Calculated properties

## B2Co3Dy (P6/mmm)
r2SCAN results
partial DOS of Dy 5d states at EF per eV and Dy atom: 0.19
partial DOS of Co 3d states at EF per eV and Co atom: 0.40
partial DOS of B 2p states at EF per eV and B atom: 0.18

## As4BaPd2Sr (Amm2)
r2SCAN results
partial DOS of Ba 5d states at EF per eV and Ba atom: 0.17
partial DOS of Sr 4d states at EF per eV and Sr atom: 0.14
partial DOS of Pd 4d states at EF per eV and Pd atom: 0.25
partial DOS of As 4s states at EF per eV and As atom: 0.026
partial DOS of As 4p states at EF per eV and As atom: 0.34

## MnSiYb (Pnma)
r2SCAN results
partial DOS of Yb 5d states at EF per eV and Yb atom: 0.20
partial DOS of Yb 4f states at EF per eV and Yb atom: 1.47
partial DOS of Mn 3d states at EF per eV and Mn atom: 0.25
partial DOS of Si 3p states at EF per eV and Si atom: 0.13

## Au6Sr5 (Cmmm)
r2SCAN results
partial DOS of Sr 4d states at EF per eV and Sr atom: 0.46
partial DOS of Au 5d states at EF per eV and Au atom: 0.034

## Au4MgY5 (P4/mmm)
r2SCAN results
partial DOS of Y 4d states at EF per eV and Y atom: 0.80
partial DOS of Au 5d states at EF per eV and Au atom: 0.086

## Ca2IrLaO6 (P2_1/c)
r2SCAN results
partial DOS of Ca 3d states at EF per eV and Ca atom: 0.007
partial DOS of La 5d states at EF per eV and La atom: 0.018
partial DOS of La 4f states at EF per eV and La atom: 0.007
partial DOS of Ir 5d states at EF per eV and Ir atom: 0.34
partial DOS of O 2p states at EF per eV and O atom: 0.038

## Ni3Pt (Cmmm)
r2SCAN results
partial DOS of Ni 3d states at EF per eV and Ni atom: 1.35
partial DOS of Pt 5d states at EF per eV and Pt atom: 0.50

## Fr2NaHgF6 (Fm-3m)
r2SCAN results
partial DOS of Hg 5d states at EF per eV and Hg atom: 1.87
partial DOS of F 2p states at EF per eV and F atom: 0.77

## Ir2La2P3Pt2 (I-4m2)
r2SCAN results
partial DOS of La 5d states at EF per eV and La atom: 0.66
partial DOS of La 4f states at EF per eV and La atom: 0.092
partial DOS of Ir 5d states at EF per eV and Ir atom: 0.35
partial DOS of Pt 5d states at EF per eV and Pt atom: 0.25
partial DOS of P 3p states at EF per eV and P atom: 0.25

## Ir4Ga3Al (P4/mmm)
r2SCAN results
partial DOS of Ir 5d states at EF per eV and Ir atom: 0.35
partial DOS of Ga 4s states at EF per eV and Ga atom: 0.046
partial DOS of Ga 4p states at EF per eV and Ga atom: 0.078
partial DOS of Al 3p states at EF per eV and Al atom: 0.065

## BaZnPb (P63/mmc)
r2SCAN results
partial DOS of Ba 5d states at EF per eV and Ba atom: 0.23
partial DOS of Zn 3d states at EF per eV and Zn atom: 0.002
partial DOS of Pb 6s states at EF per eV and Pb atom: 0.005
partial DOS of Pb 6p states at EF per eV and Pb atom: 0.086

## C3Ga3Hf4Nb2 (C2/c)
r2SCAN results
partial DOS of Hf 5d states at EF per eV and Hf atom: 0.49
partial DOS of Nb 4d states at EF per eV and Nb atom: 0.67
partial DOS of Ga 4s states at EF per eV and Ga atom: 0.014
partial DOS of Ga 4p states at EF per eV and Ga atom: 0.14
partial DOS of C 2p states at EF per eV and C atom: 0.040

## Co4Ga9Zr11 (Cmmm)
r2SCAN results
partial DOS of Zr 4d states at EF per eV and Zr atom: 0.53
partial DOS of Co 3d states at EF per eV and Co atom: 0.52
partial DOS of Ga 4s states at EF per eV and Ga atom: 0.016
partial DOS of Ga 4p states at EF per eV and Ga atom: 0.14

## Nb7S12 (C2/m)
r2SCAN+rVV10 results
partial DOS of Nb 4d states at EF per eV and Nb atom: 0.98
partial DOS of S 3p states at EF per eV and S atom: 0.16

## Bi5SbSr8 (I-4)
r2SCAN+rVV10 results
partial DOS of Sr 4d states at EF per eV and Sr atom: 0.34
partial DOS of Bi 6s states at EF per eV and Bi atom: 0.006
partial DOS of Bi 6p states at EF per eV and Bi atom: 1.43
partial DOS of Sb 5s states at EF per eV and Sb atom: 0.008
partial DOS of Sb 5p states at EF per eV and Sb atom: 0.92

## Co3Ga2Sc (P6/mmm)
r2SCAN results
partial DOS of Sc 3d states at EF per eV and Sc atom: 0.42
partial DOS of Co 3d states at EF per eV and Co atom: 0.76
partial DOS of Ga 4s states at EF per eV and Ga atom: 0.019
partial DOS of Ga 4p states at EF per eV and Ga atom: 0.21

## Cr2SbSe6Tl3 (C2/m)
r2SCAN+rVV10 results
partial DOS of Tl 6s states at EF per eV and Tl atom: 0.006
partial DOS of Tl 6p states at EF per eV and Tl atom: 0.076
partial DOS of Cr 3d states at EF per eV and Cr atom: 0.17
partial DOS of Sb 5s states at EF per eV and Sb atom: 0.032
partial DOS of Sb 5p states at EF per eV and Sb atom: 0.010
partial DOS of Se 4p states at EF per eV and Se atom: 0.040

## CuS4SnZr (Imma)
r2SCAN results
partial DOS of Cu 3d states at EF per eV and Cu atom: 0.081
partial DOS of Zr 4d states at EF per eV and Zr atom: 0.78
partial DOS of Sn 5s states at EF per eV and Sn atom: 0.49
partial DOS of Sn 5p states at EF per eV and Sn atom: 0.024
partial DOS of S 3p states at EF per eV and S atom: 0.15

## Ba2Mg3Pt2 (C2/m)
r2SCAN results
partial DOS of Ba 5d states at EF per eV and Ba atom: 0.72
partial DOS of Pt 5d states at EF per eV and Pt atom: 0.13

## ZrTiRu (Imma)
r2SCAN results
partial DOS of Zr 4d states at EF per eV and Zr atom: 0.85
partial DOS of Ti 3d states at EF per eV and Ti atom: 0.97
partial DOS of Ru 4d states at EF per eV and Ru atom: 0.86

## Ti2Fe2Ru2GaAl (P-4m2)
r2SCAN results
partial DOS of Ti 3d states at EF per eV and Ti atom: 0.18
partial DOS of Fe 3d states at EF per eV and Fe atom: 0.65
partial DOS of Ru 4d states at EF per eV and Ru atom: 0.18
partial DOS of Ga 4s states at EF per eV and Ga atom: 0.006
partial DOS of Ga 4p states at EF per eV and Ga atom: 0.049
partial DOS of Al 3p states at EF per eV and Al atom: 0.055

## BaSn4Zn (Cmcm)
r2SCAN results
partial DOS of Ba 5d states at EF per eV and Ba atom: 0.32
partial DOS of Zn 3d states at EF per eV and Zn atom: 0.012
partial DOS of Sn 5s states at EF per eV and Sn atom: 0.052
partial DOS of Sn 5p states at EF per eV and Sn atom: 0.40

## GaMn3Pt4 (I4/mmm)
r2SCAN results
partial DOS of Mn 3d states at EF per eV and Mn atom: 0.14
partial DOS of Pt 5d states at EF per eV and Pt atom: 0.12
partial DOS of Ga 4s states at EF per eV and Ga atom: 0.038
partial DOS of Ga 4p states at EF per eV and Ga atom: 0.18

## Mg3Ir4Ge4 (Immm)
r2SCAN results
partial DOS of Ir 5d states at EF per eV and Ir atom: 0.26
partial DOS of Ge 4s states at EF per eV and Ge atom: 0.035
partial DOS of Ge 4p states at EF per eV and Ge atom: 0.23